Simulation summary

Task: estimate the LAK on r²SCAN geometries result for an In atom (bonded to 6 O; 3.87 Å from the defect) at interstitial H (charge -1; as H on metal; nearest metals In at 1.8 Å, In at 2.1 Å, Zn at 2.6 Å, Ga at 3.1 Å and In at 3.2 Å) in amorphous mixed oxide of indium, gallium and zinc in the atomic proportions 3:1:2 (remark: such values missed their lab check, which had only other elements; a learned potential made the glass; usually not the lowest form at this charge).
Answer: quadrupole coupling C_Q of ¹¹⁵In 63 MHz

Q: What does rev-vdW-DF2//r²SCAN+rVV10 give for the reaction AlCl3(g) → AlCl2* + Cl* (dissociative adsorption) at the two atoms of one dimer (bare Si and bare Si) on otherwise Cl-terminated Si(001)-(2×1) (cell area 2.36 nm²) (remark: not checked against measurements)?
A: The adsorption energy before reaction (negative if bound) is -1.84 eV and the reaction energy (from the separated reactants to the product) is -1.84 eV.